Calculations on the reaction 1/2 F2(g) → F(surface) on germanium (100) surface, initially bare with p(2×2) buckled dimers, with 9.4 × 10¹⁴ F atoms/cm² adsorbed (lateral cell area of 1.28 nm²) with r²SCAN+rVV10 (remark: this method missed its lab check on metals; a rebuilt layer, which a real surface needn't reach) yield a mean reaction energy (from zero up to this coverage) of -3.66 eV and a mean reaction energy (from 7.8 per nm² up to this coverage) of -3.48 eV. With RPBE//r²SCAN+rVV10, we obtain for the reaction OH(surface) + HF(g) → F(surface) + H2O(g) on reconstructed hydroxylated hexagonal La₂O₃(0001) (OH-terminated) with 2.5 OH/nm² replaced by F (lateral cell area of 1.20 nm²) (remark: not checked against measurements) a mean reaction energy (from zero up to this coverage) of -0.94 eV and a mean reaction energy (from 0.8 per nm² up to this coverage) of -0.92 eV. Calculations on the reaction HCl(g) → Cl(surface) + 1/2 H2(g) on initially bare AlN(10-10), after adsorbing 13.0 Cl per nm² (0.93 nm² cell) with RPBE//r²SCAN+rVV10 (remark: not checked against measurements; a rebuilt layer, which a real surface needn't reach) yield a mean reaction energy (from zero up to this coverage) of 0.01 eV. With RPBE//r²SCAN+rVV10, we obtain for the reaction 1/2 H2(g) → H(surface) on initially clean Ni(111) after adsorption of 6.4 H atoms per nm² (lateral cell area of 0.62 nm²) (remark: r2SCAN+rVV10 missed its lab check; its electronic state is in doubt) a mean reaction energy (from zero up to this coverage) of -0.37 eV and a mean reaction energy (from 4.8 per nm² up to this coverage) of -0.40 eV. Calculations on the reaction H(g) → H(surface) on initially bare Al(110), after adsorbing 26.7 H per nm² (0.90 nm² cell) with r²SCAN+rVV10 (remark: this method missed its lab check; a rebuilt layer, which a real surface needn't reach) yield a mean reaction energy (from zero up to this coverage) of -2.37 eV. Calculations on the reaction H(surface) + 1/2 Cl2(g) → Cl(surface) + 1/2 H2(g) on Si(110), with one H on each top Si atom, after replacing 7.2 H per nm² by Cl (1.25 nm² cell) with HSE06//r²SCAN+rVV10 (remark: r2SCAN+rVV10 missed its lab check on metals) yield a mean reaction energy (from zero up to this coverage) of -1.45 eV. Calculations on the reaction 1/2 Br2(g) → Br(surface) on Br-covered TiN(100) at a coverage of 1.4 Br atoms/nm², starting from the clean surface (lateral cell area of 0.71 nm²) with rev-vdW-DF2//r²SCAN+rVV10 (remark: not checked against measurements) yield a mean reaction energy (from zero up to this coverage) of -2.20 eV. With r²SCAN+rVV10, we obtain for the reaction O(surface) + 2 HF(g) → 2 F(surface) + H2O(g) on initially bare monoclinic ZrO2(-111), after replacing 3.0 O per nm² by 2 F each (1.33 nm² cell) (remark: not checked against measurements) a mean reaction energy (from zero up to this coverage) of -2.36 eV and a mean reaction energy (from 1.5 per nm² up to this coverage) of -2.12 eV. With r²SCAN+rVV10, we obtain for the reaction 1/2 F2(g) → F(surface) on initially unpassivated, dimerized diamond (100) in the symmetric (2×1) structure, after adsorbing 11.9 fluorine atoms per nm² (lateral cell area of 1.01 nm²) (remark: this method missed its lab check on metals; r2SCAN+rVV10's magnetism here may be an artefact) a mean reaction energy (from zero up to this coverage) of -3.87 eV and a mean reaction energy (from 7.9 per nm² up to this coverage) of -3.67 eV. With r²SCAN+rVV10, we obtain for the reaction O(surface) + F2(g) → 2 F(surface) + 1/2 O2(g) on (111) surface of cubic bixbyite In₂O₃, initially clean, after substitution of 2 F for each of 10.1 O atoms per nm² (lateral cell area of 1.78 nm²) (remark: not checked against measurements; a rebuilt layer, which a real surface needn't reach) a mean reaction energy (from zero up to this coverage) of -4.70 eV. Calculations on the reaction OH(surface) + 1/2 Cl2(g) → Cl(surface) + 1/2 O2(g) + 1/2 H2(g) on hydroxylated rutile SnO2(110), with 4.7 terminal OH and 4.7 bridging OH per nm², after replacing 7.0 OH per nm² by Cl (1.29 nm² cell) with RPBE//r²SCAN+rVV10 (remark: not checked against measurements; sensitive to the slab's thickness) yield a mean reaction energy (from zero up to this coverage) of 1.42 eV. Calculations on the reaction O(surface) + H2S(g) → S(surface) + H2O(g) on initially bare wurtzite ZnO (101̄0) (6.0 nm⁻² O → S) (lateral cell area of 1.34 nm²) with rev-vdW-DF2//r²SCAN+rVV10 (remark: not checked against measurements) yield a mean reaction energy (from zero up to this coverage) of -0.90 eV and a mean reaction energy (from 4.5 per nm² up to this coverage) of -0.63 eV.